At the PBEsol ΔSCF on r2SCAN+rVV10 geometries level, a surface Hf atom (bonded to 5 F and 2 O, and to O of the adsorbate; 1.0 Å below the adsorbate-free surface's top heavy atom) beside intact adsorbed SiMe3(OMe) on F-terminated m-HfO2(-111) (18.3 F nm⁻²) (adsorbed at a surface density of 0.76 × 10¹⁴ per cm²) (remark: its lab check passed, but had no case like this; the surface is metastable, as it has a lower form; a bond of the surface opens; less sure, as electrons probably drifted into a level that the hole pulls down; less sure for a transition metal in a compound) shows a core-level Hf 4f7/2 binding-energy shift (relative to the substrate's own line) of 1.91 eV.